Simulation summary

DFT (PBEsol) predicts that V2CoC in R3m (on the lattice of V2IrC) has a magnetic moment per atom of 0.1 μ_B/atom.
DFT (PBEsol) predicts that barium hypomanganate in R-3m, #166 has a magnetic moment per atom of 0.3 μ_B/atom.